DFT results

IrIn2 (P4/mmm) | HSE06 hybrid DFT | density of states within about 0.2 eV of the Fermi level 0.234 states/eV per atom | mean Fermi velocity 9.953 10⁵ m/s
monoclinic Ca2HfZrSbP3 (Pm), under biaxial strain of -1% in the (001) plane | PET-MAD-S 1.6 (machine-learned potential) | energy relative to the unstrained cell 2.004 meV/atom | mean in-plane stress, positive in tension -1.428 GPa
tetragonal CuAgCdSnS4 (I-4) | r2SCAN meta-GGA | formation energy -0.51 eV/atom
rhombohedral ZnSiAs2 (R3m), under biaxial strain of +1% in the (11-20) plane | r2SCAN meta-GGA | lattice constant c 19.47 Å | density 4.582 g/cm³ | mean distance to the nearest neighbour 2.362 Å | shortest distance from Si to its first shell of neighbours 2.292 Å | longest distance from Si to its first shell of neighbours 2.507 Å | strain normal to the (11-20) plane -0.773 % [observed: unstrained ZnSiAs2 (chalcopyrite, I-42d): density 4.69 g/cm³ (pycnometric)]